First-principles data

ordered Fe2Ga0.5Al2.5 in P4/mmm, spins ferromagnetic by optB86b-vdW → net magnetic moment μ 0.1 μB/atom
VZr2S4Te2 in Cm by rev-vdW-DF2 → net magnetic moment μ 0.1 μB/atom